DFT results

Formula	Space group	Method	Remark	Formation energy referenced to the Pm-3m phases of CoAl and CoFe [meV/atom]
Co3Al2Fe	P-3m1	GGA-PBE	doubtful	-5.928